Computed values

RPBE-D3//r2SCAN+rVV10 predicts that H₂O on the bare InP(110) surface (coverage 0.68 per nm², intact) (remark: the same calculation in r2SCAN+rVV10 missed its lab check) has an E_slab+ads − E_slab − E_ads,free of -0.76 eV.
RPBE-D3//r2SCAN+rVV10 predicts that SiMe2(NMe2)2 adsorbed on hydroxylated α-Al2O3(0001), with 15.3 bridging OH per nm² (coverage 0.73 per nm², intact) (remark: not checked against measurements) has an E_slab+ads − E_slab − E_ads,free of -0.89 eV.
rev-vdW-DF2//r2SCAN+rVV10 gives atomic N adsorbed on fluorinated β-Ga2O3(010), with 2.9 terminal F and 8.7 bridging F per nm² (coverage 0.73 per nm²) (remark: not checked against measurements; the surface is metastable, as it has a lower form; a bond of the surface opens) an E_slab+ads − E_slab − E_ads,free of -1.54 eV and an energy of adsorption from half an isolated N₂ molecule of 3.61 eV.
rev-vdW-DF2 predicts that AlEt3 adsorbed on bare Ti(0001) (coverage 0.84 per nm², intact) (remark: the same calculation in r2SCAN+rVV10 missed its lab check; the program warned about an electronic state; counts from the monomer, though the vapour can be largely dimers; at best metastable, as a reacted form is lower in r2SCAN+rVV10) has an E_slab+ads − E_slab − E_ads,free of -2.62 eV.
RPBE-D3//r2SCAN+rVV10 predicts that SF4 adsorbed on Si0.5Ge0.5(100)-(2×1), with one H on each dimer atom (coverage 0.82 per nm², intact) (remark: not checked against measurements; one random arrangement of the alloy; at best metastable, as a reacted form is lower in r2SCAN+rVV10) has an E_slab+ads − E_slab − E_ads,free of -0.23 eV.
rev-vdW-DF2//r2SCAN+rVV10 gives atomic N adsorbed on hydroxylated wurtzite ZnO(10-10), with 3.0 terminal OH, 3.0 bridging OH and 3.0 H2O per nm² (coverage 0.75 per nm²) (remark: not checked against measurements; at best metastable, as a reacted form is lower in r2SCAN+rVV10; a bond of the surface opens) an E_slab+ads − E_slab − E_ads,free of -1.26 eV and an energy of adsorption from half an isolated N₂ molecule of 3.90 eV.
rev-vdW-DF2//r2SCAN+rVV10 gives ClF₃ on non-crystalline Si₃N₄ with surface densities of 4.3 NH₂ and 4.3 NH per nm² (coverage 0.86 per nm², intact) (remark: not checked against measurements; one small patch, and a learned potential made the glass; the surface is metastable, as it has a lower form; at best metastable, as a reacted form is lower in r2SCAN+rVV10) an E_slab+ads − E_slab − E_ads,free of -1.59 eV.
vdW-DF2 gives BCl₃ on clean β-Mo₂N(001) (coverage 0.69 per nm², intact) (remark: the same calculation in r2SCAN+rVV10 missed its lab check; the surface is metastable, as it has a lower form; at best metastable, as a reacted form is lower in r2SCAN+rVV10) an E_slab+ads − E_slab − E_ads,free of -1.54 eV.
RPBE-D3//r2SCAN+rVV10 predicts that atomic O adsorbed on 4H-SiC(000-1), with one H on each top C atom (coverage 1.02 per nm²) (remark: not checked against measurements; at best metastable, as a reacted form is lower in r2SCAN+rVV10; a bond of the surface opens) has an E_slab+ads − E_slab − E_ads,free of -3.19 eV and an energy of adsorption from half an isolated O₂ molecule of -0.30 eV.
rev-vdW-DF2 gives RuO₄ adsorbate on Ru/Si-terminated RuSi(110) in the CsCl structure (remark: this method missed its lab check) a chemisorption or physisorption energy (negative if bound) of -4.74 eV and a ΔEf (vs. Ru(s), H₂O(g), H₂(g)) of 1.66 eV.
rev-vdW-DF2//r2SCAN+rVV10 predicts that C₂H₄ adsorbed on OH-terminated amorphous HfO₂ (6.7 OH nm⁻²) (coverage 0.84 per nm², intact) (remark: not checked against measurements; one small patch, and a learned potential made the glass) has an E_slab+ads − E_slab − E_ads,free of -0.40 eV.
optB88-vdW//rev-vdW-DF2 predicts that Ru(chd)(CO)3 adsorbed on Al-terminated RuAl(100) precovered with 4.3 C2H5 per nm² (1.61 nm² cell, chd: 1,3-cyclohexadiene) (remark: the same calculation in rev-vdW-DF2 missed its lab check on clean surfaces) has a chemisorption or physisorption energy (negative if bound) of -0.91 eV and a ΔE_ads relative to the clean surface (positive = weaker adsorption) of 0.50 eV.
HSE06-D3//r2SCAN+rVV10 gives Si(OEt)4 adsorbed on hydroxylated anatase TiO2(001), with 4.7 terminal OH per nm² (coverage 0.78 per nm², intact) (remark: not checked against measurements; the real surface's reconstruction is left out) an E_slab+ads − E_slab − E_ads,free of -1.80 eV.
rev-vdW-DF2 predicts that the Zn(C₂H₅)(acac) surface species on the (110) facet of Mo (acac: acetylacetonate) (remark: this method missed its lab check; some starts fell apart, so it may be short-lived) has a chemisorption or physisorption energy (negative if bound) of -3.52 eV and a ΔE_form (ref. Zn(s), CH₄(g), H₂O(g), H₂(g)) of 3.45 eV.
rev-vdW-DF2//r2SCAN+rVV10 gives SiF₄ on a Si(100)-(2×1) slab whose dimer atoms each carry one F (coverage 0.85 per nm², intact) (remark: not checked against measurements) an E_slab+ads − E_slab − E_ads,free of -0.28 eV.
optB88-vdW//rev-vdW-DF2 predicts that the CH(CH₂CH₃)CH₂CH₂CH₂CH₂ ring adsorbed on Ru(10-11) (remark: the same calculation in rev-vdW-DF2 missed its lab check) has a chemisorption or physisorption energy (negative if bound) of -1.03 eV and a formation energy relative to CH₄(g) and H₂(g) of 3.62 eV.
rev-vdW-DF2 predicts that octafluorocyclobutane adsorbed on bare C54-TiSi2(001) (coverage 0.64 per nm², intact) (remark: not checked against measurements; the thin slab distorts; the surface is metastable, as it has a lower form; at best metastable, as a reacted form is lower in r2SCAN+rVV10) has an E_slab+ads − E_slab − E_ads,free of -0.37 eV.
RPBE//rev-vdW-DF2 gives BH₂OC(CF₃)(CHC(CF₃)(O)) adsorbed on the Ir (111) facet (remark: the same calculation in rev-vdW-DF2 missed its lab check; a bond is so stretched that an adsorbate may be little more than its pieces; some starts fell apart, so it may be short-lived) a chemisorption or physisorption energy (negative if bound) of 0.31 eV and a ΔEf (references: BH₃(g), H₂O(g), CH₄(g), HF(g), H₂(g)) of 10.35 eV.
r2SCAN+rVV10 gives AlCl₃ on O-terminated TiN(111), with a full O layer occupying the next N layer's sites (coverage 1.08 per nm², intact) (remark: not checked against measurements; an idealized termination; counts from the monomer, though the vapour can be largely dimers; a bond of the surface opens) an E_slab+ads − E_slab − E_ads,free of -1.55 eV.
r2SCAN+rVV10//rev-vdW-DF2 gives Al(CH₃CH(CH₂)CH₃)2(acac)(ads) on NiAl(110) (Al/Ni termination) (acac: acetylacetonate) (remark: the same calculation in rev-vdW-DF2 missed its lab check) a chemisorption or physisorption energy (negative if bound) of -1.45 eV and a ΔE_form (ref. Al(s), CH₄(g), H₂O(g), H₂(g)) of 8.31 eV.
optB88-vdW//rev-vdW-DF2 predicts that AlH3(N(CH3)3) adsorbed on Al-terminated Al3Ti(110) (remark: the same calculation in rev-vdW-DF2 missed its lab check) has a chemisorption or physisorption energy (negative if bound) of -1.39 eV and a ΔE_form (ref. Al(s), CH₄(g), NH₃(g), H₂(g)) of 1.00 eV.
RPBE//rev-vdW-DF2 predicts that Ni(iPr-amd)2 adsorbed on Si-terminated NiSi2(111) (iPr-amd: N,N'-diisopropylacetamidinate) (remark: the same calculation in rev-vdW-DF2 missed its lab check) has a chemisorption or physisorption energy (negative if bound) of -0.10 eV and a ΔE_form (ref. Ni(s), CH₄(g), NH₃(g), H₂(g)) of 18.44 eV.
HSE06-D3//r2SCAN+rVV10 gives tBuOH adsorbed on bare Ge(100), with buckled dimers (p(2×2)) (coverage 0.78 per nm², intact) (remark: the same calculation in r2SCAN+rVV10 missed its lab check) an E_slab+ads − E_slab − E_ads,free of -1.00 eV.
r2SCAN+rVV10 predicts that aniline adsorbed on hydroxylated hexagonal La2O3(0001), with 10.0 OH per nm² (coverage 0.83 per nm², intact) (remark: not checked against measurements; one of several forms of this termination; the surface is metastable, as it has a lower form; a bond of the surface opens) has an E_slab+ads − E_slab − E_ads,free of -1.11 eV.
r2SCAN+rVV10 predicts that adsorption structure of AsH₃ on bare, non-hydroxylated m-ZrO₂(-111) (coverage 0.75 per nm², intact) (remark: not checked against measurements) has an E_slab+ads − E_slab − E_ads,free of -0.59 eV.
RPBE-D3//r2SCAN+rVV10 gives NO on the silanol-free α-quartz SiO₂(0001) surface terminated by Si–O–Si bridges (coverage 0.70 per nm², intact) (remark: not checked against measurements) an E_slab+ads − E_slab − E_ads,free of -0.13 eV.
rev-vdW-DF2 predicts that RuO₄/Cu(111), clean surface (coverage 1.14 per nm², intact) (remark: the same calculation in r2SCAN+rVV10 missed its lab check) has an E_slab+ads − E_slab − E_ads,free of -2.73 eV.
rev-vdW-DF2//r2SCAN+rVV10 gives HCl/AlN(0001) with OH and H₂O on the top-layer Al atoms in a 3:1 ratio (coverage 1.00 per nm², intact) (remark: not checked against measurements; the slab has an unscreened polarization field; the surface is metastable, as it has a lower form; at best metastable, as a reacted form is lower in r2SCAN+rVV10) an E_slab+ads − E_slab − E_ads,free of -0.19 eV.
rev-vdW-DF2 predicts that bromine adatom at the silicon-terminated (112) face of tetragonal WSi₂ (remark: this method missed its lab check) has a chemisorption or physisorption energy (negative if bound) of -3.29 eV and a formation energy relative to HBr(g) and H₂(g) of -1.60 eV.
rev-vdW-DF2//r2SCAN+rVV10 predicts that HCl/GaN(0001) with NH₂ and NH₃ on the top-layer Ga atoms in a 3:1 ratio (coverage 0.95 per nm², intact) (remark: not checked against measurements; the slab has an unscreened polarization field; at best metastable, as a reacted form is lower in r2SCAN+rVV10) has an E_slab+ads − E_slab − E_ads,free of -0.13 eV.
r2SCAN+rVV10 gives MgCp2 adsorbed on a free sheet of graphene (coverage 0.77 per nm², intact) (remark: not checked against measurements) an E_slab+ads − E_slab − E_ads,free of -0.46 eV.
optB88-vdW//rev-vdW-DF2 gives Si₂H₆ coadsorbed with a pre-existing Cp adlayer (1.9 per nm²) on Ni/Si-terminated NiSi(111) (1.54 nm² cell) (remark: the same calculation in rev-vdW-DF2 missed its lab check on clean surfaces) a chemisorption or physisorption energy (negative if bound) of -0.58 eV.